At the r2SCAN+U+rVV10 level, CdFe2I8 (C2/m) shows an electron band mass of 4.40 m_e.

At the r2SCAN+rVV10 level, C11H11N5O5 (P-1) shows an electron band mass of 5.10 m_e.

At the r2SCAN+rVV10 level, C12H12N4S2 (P2_1/c) shows an electron band mass of 2.60 m_e.

According to r2SCAN+rVV10, Fr2KYBr6 (Fm-3m) has an electron band mass of 1.50 m_e.

According to r2SCAN+U, CoMnO4 (C2/c) has an electron band mass of 3.20 m_e.

At the DFT-r2SCAN level, Rb2MgNiH6 (P-3m1) shows an electron band mass of 2.40 m_e.

According to DFT-r2SCAN, dellaite (Ca6Si3O11(OH)2) has an electron band mass of 0.55 m_e.

At the DFT-r2SCAN level, dehydrated dioptase (copper(II) metasilicate) shows an electron band mass of 23.00 m_e.

According to r2SCAN+rVV10, SrSnS3 (R-3) has an electron band mass of 0.63 m_e.

At the r2SCAN+U level, Zn2CoWO6 (R3) shows an electron band mass of 1.80 m_e.

According to DFT-r2SCAN, BaTiSiO5 (C2/c) has an electron band mass of 2.20 m_e.

At the DFT-r2SCAN level, MgAmSi2O6 (C2/c) shows an electron band mass of 0.41 m_e.

According to r2SCAN+rVV10, AsSeBr (P2_1/m) has an electron band mass of 0.43 m_e.

At the r2SCAN+U level, Ba5Cr3O12F (P6_3) shows an electron band mass of 28.00 m_e.

According to r2SCAN+rVV10, Tl2GeSe2S (C2/m) has an electron band mass of 0.51 m_e.

At the r2SCAN+rVV10 level, C7H3Li2NO4 (C2/c) shows an electron band mass of 6.00 m_e.

At the r2SCAN+rVV10 level, Rb2BaO2 (P-3m1) shows an electron band mass of 0.46 m_e.

At the r2SCAN+rVV10 level, Ag3ZrCl7 (Cm) shows an electron band mass of 2.20 m_e.

At the r2SCAN+rVV10 level, KAg3ZrS4 (P-43m) shows an electron band mass of 0.36 m_e.

According to DFT-r2SCAN, tristrontium dinitride (C2/m) has an electron band mass of 0.28 m_e.

According to r2SCAN+rVV10, CsS3 (P-1) has an electron band mass of 2.40 m_e.

According to DFT-r2SCAN, Mg2PdO4 (Cmmm) has an electron band mass of 0.99 m_e.

According to r2SCAN+rVV10, C2H8AuBrN4S2 (C2/c) has an electron band mass of 1.20 m_e.

At the DFT-r2SCAN level, Bi9Si6O26 (P1) shows an electron band mass of 5.80 m_e.